crystal; space group; case; method; remark; result
B1-phase GaN with Mg occupying 16.7% and Zr occupying 16.7% of cation sites; -; stress-free, one quasi-random Ga32Mg8Zr8N48 cell; LDA; the same calculation in HSE06 missed its lab check; theoretical bandgap energy (counting any defect levels) 1.93 eV
H* on Al/Rh-terminated RhAl(110); -; -; rev-vdW-DF2; -; "adsorbate net charge from Bader charge analysis -0.34 e; work function shift on adsorption at 1 adsorbate per 1.01 nm² 0.01 eV; highest adsorbate normal-mode frequency (harmonic approximation) 1059 cm⁻¹"
GeSi3; P-4m2, no. 115; fluorine on the germanium site (F_Ge), an ordered alloy; r²SCAN; "this charge state isn't settled; may be far off, from a poor partition"; fluorine Bader net charge at a total defect charge of -1 -0.93 e
O-vacancy defect near the interface of an amorphous SiO2 film on amorphous InGaZnO4 (model #2); -; 2.3 Å into the amorphous InGaZnO4 from interface 1, total charge +1, reaction: H in the O vacancy → the vacancy + H on a nearby anion; HSE; "one path at one site in one model; may include a change elsewhere in the stack; the products have a lower arrangement; the end differs between HSE06 and r2SCAN; not checked against measurements"; "reverse barrier 2.01 eV; reaction energy (negative = exothermic) -0.50 eV"
gas-phase dissociation InMe2(iPr)⁺ → InMe2⁺ + iPr; -; -; ωB97M-V//ωB97X-D3(BJ); not checked against measurements; E_diss at 0 K 0.86 eV
Si–Si cleavage step in silicon wet etching by aqueous OH⁻ with N(CH3)4⁺ (cluster model Si(SiH3)2(OH)-SiH3); -; 3 further explicit waters, etchant at 1 mol/L, its parts already together, associative path; ωB97M-V/SMD//B3LYP-D4; this method missed its lab check; Gibbs free energy of the product complex relative to the separated reactants at 25 °C -101.9 kJ/mol
Si(100)-2×1 saturated with coadsorbed OH and H (one pair per dimer, all OH on one side of the row); -; reaction O-H* + AlCl3 → O-AlCl2* + HCl (first ligand exchange), 1.18 nm² cell; r²SCAN+rVV10; -; "TS bond length of the new H-Cl bond 1.67 Å; TS bond length of the new Al-O bond 1.83 Å; saddle-point distance R(O···H) of the bond broken in the reaction 1.09 Å; saddle-point distance R(Al···Cl) of the bond broken in the reaction 2.67 Å"
4H-carborundum; P6_3mc, no. 186; iridium interstitial (Ir_i), net spin 0 μB at charge +1 and 1 μB at charge 0; HSE; such values missed their lab check; "relaxation energy in charge state +1, from the equilibrium geometry of charge state 0 0.76 eV; Huang–Rhys factor S for relaxation in charge state +1 from the geometry of charge state 0 27; effective phonon energy ħΩ in charge state +1, along the +1/0 configuration coordinate 26 meV; relaxation energy in charge state 0, from the equilibrium geometry of charge state +1 0.54 eV; Huang–Rhys factor S for relaxation in charge state 0 from the geometry of charge state +1 18; effective phonon energy ħΩ in charge state 0, along the +1/0 configuration coordinate 26 meV"
amorphous gallium-zinc oxide (2:1 Ga:Zn); -; "Ga atom (neighbours O at 1.83, 1.84, 1.84 and 1.90 Å; nearest metal Zn at 3.00 Å; 4.76 Å from the defect) at an O vacancy (charge +1; the missing O was bonded to 2 Ga and 1 Zn; nearest metals Ga at 1.8 Å, Zn at 2.4 Å, Ga at 3.0 Å, Ga at 3.1 Å and Ga at 3.2 Å)"; LAK on r²SCAN geometries; "a learned potential made the glass; this form is never the stable one in HSE06"; "s contribution to the local spin moment in the PAW sphere 0.003 electrons; p-electron spin moment of the atom within its PAW sphere 0.003 electrons; d-projected spin population within the atomic PAW sphere 0.001 electrons"
methylated amorphous SiO2 (a model of SiOCH), with 2.8 Si-CH3 and 1.4 OH per nm²; -; "reaction BuNH2 → C4H10N* + H* (by N-H scission, opening one of the surface's Si-O bonds; BuNH2 = butylamine), 1.45 nm² cell"; optB88-vdW//r²SCAN+rVV10; "r2SCAN+rVV10 missed its lab check on barriers; a lower path may exist; one patch of a glass that a learned potential made; the slab may have a lower form"; "activation barrier from the adsorbed state 1.52 eV; transition-state energy referenced to the reactants at infinite separation 0.28 eV"
adsorbed SiHCl2 on the Si-terminated (011) surface of MnP-type RhSi (axis convention b < a < c); -; -; RPBE//rev-vdW-DF2; "the same calculation in rev-vdW-DF2 missed its lab check; some starts fell apart, so it may be short-lived"; formation energy relative to HCl(g), SiH4(g) and H2(g) -2.01 eV
the Al adatom on Al-terminated CsCl-type NiAl(210); -; ideal cut, lowest-energy termination; GGA-PBEsol; not checked against measurements; 300 °C effective formation energy referred to the bulk crystal at stoichiometry 0.86 eV
gaseous Ir(MeCp)(CO)2⁺; -; doublet, cation of: dicarbonyl(methylcyclopentadienyl)iridium; ωB97X-D3(BJ); -; "min. Ir-C distance (centre to ligand) 1.930 Å; longest centre–ligand distance r_max(Ir–C) 2.266 Å; C–Ir–C angle 94 deg; C-Ir-MeCp angle 131 degrees"
Al in place of one Si atom 4.1 Å below the Si-terminated NbSi2(10-12) surface; -; -; RPBE on rescaled rev-vdW-DF2 geometries; the same calculation in rev-vdW-DF2 missed its lab check on pure metals; substitutional energy of Al at the Si site (μ_Al and μ_Si from the pure solids) 0.35 eV
tetragonal P42/nmc ZrO2 containing 6.25 Y atoms per 100 cation sites and 1.56 compensating vacancies per 100 O sites (dopants successively filling adjacent cation sheets normal to the polar phase's [010] direction); -; stress-free, Zr30Y2O63 cell; r²SCAN+rVV10; this method missed its lab check; "one third of the trace of the static dielectric tensor at fixed strain 42.3; ε_min^S (static, smallest principal value) 20.6; intermediate principal value of the clamped static dielectric tensor 52.8; maximum principal static dielectric constant, strain-clamped 53.5"
gas-phase reaction Ni(Me-amd)2 → Ni(CH3NC(CH3)NCH2) + HMe-amd; -; HMe-amd: N,N'-dimethylacetamidine, Me-amd: N,N'-dimethylacetamidinate; ωB97M-V//PBE0-D3(BJ); "this method missed its lab check on main-group barriers; the saddle lies below the separated products; a bond opens before this saddle, over an unknown barrier"; single-step activation enthalpy at 298 K 219.7 kJ/mol
In4AsP3; P-43m, no. 215; sulfur on the phosphorus site (S_P), an ordered alloy; DD-RSH-CAM + a hydrogenic model with r²SCAN's band mass; this method missed its lab check; "E(0/+1) - E_VBM 1.18 eV; E_CBM - E(0/+1) 0.00 eV"
Cl interstitial in amorphous Ga2O3; -; at a site where it rests at charge -1 as a chloride ion, with Cl bonded to Ga at 2.38 Å, Ga at 2.54 Å, Fermi level at the conduction band minimum, against ½Cl2; HSE; "a learned potential made the glass; not checked against measurements; one site in one model"; energy required to form the defect in charge state -1 -1.33 eV
SiF3 adsorbed on Ni/Si-terminated NiSi(111); -; -; rev-vdW-DF2; this method missed its lab check; formation energy relative to HF(g), SiH4(g) and H2(g) -4.67 eV
gas-phase dissociation ZrCp(NMe2)2 → Zr(NMe2)2 + Cp; -; -; PBE0-D3(BJ)//ωB97X-D3(BJ); "not checked against measurements; a ground state's spin is unsure"; bond dissociation energy D_0 4.39 eV
amorphous SiOCN containing 11 atomic percent hydrogen (modeled as Si40O40N18C10H14); -; one HF molecule, at one cell's bottleneck, centred 2.55 Å from the nearest atom of the undisturbed glass, closest contact H to O 2.33 Å, at the transition state; r²SCAN+rVV10; "the glass is a bond-switching model; for the intact gas, which may also react with the glass"; "net Bader charge on the molecule -0.03 e; bond length r of the molecule 0.937 Å; displacement of the most displaced atom of the amorphous host 0.06 Å; distortion energy of the glass matrix 0.03 eV"
the reaction CH2CNC* → CHCNC* + H* on Ru(10-15); -; -; harmonic transition-state theory on r²SCAN+rVV10//rev-vdW-DF2; the same calculation in rev-vdW-DF2 missed its lab check on barriers; "log10 kf(200 °C) in s⁻¹ 4.7; log10 kf(300 °C) in s⁻¹ 6.2; log10 kf(400 °C) in s⁻¹ 7.3; log10 of the reverse rate coefficient in s⁻¹ per surface site at 300 °C, for unit coverages of the reacting species 3.9"
hydrogenated amorphous silicon carbonitride (SiCN:H) with 39% H (modelled as Si36N22C28H54); -; reaction Si-CH3 + H2S → Si-SH + CH4 of one molecule with one Si-CH3 bond, at one 1.87 Å bond picked for a low transition state, with the attacked Si bonded to 1 N and 3 C, and the leaving C to 3 H and 1 Si at angles of 111°, 111° and 112° to the bond, before the molecule comes; r²SCAN+rVV10; the glass is a bond-switching model; "Bader charge on Si at the site of attack 2.88 e; partial charge (Bader) on the leaving C -0.70 e"
fully oxygen-covered TiN(111), with the O adatoms extending the N sublattice and a third of them carrying H; -; "N atom (in N2, which has no bond to the surface; bonded to N; accepting an H bond from O; one of 2 alike) of reacted N2O (split into N2 (with no bond to the surface) and O (on Ti)), coverage 1.08 per nm²"; RPBE ΔSCF on r²SCAN+rVV10 geometries; "not checked against measurements; an idealized termination; other products may be lower; a charge-transfer final state, so the main line may lie higher"; N 1s BE shift vs. N bound to N in N2O(g), with the adsorbate-free surface's work function added -4.45 eV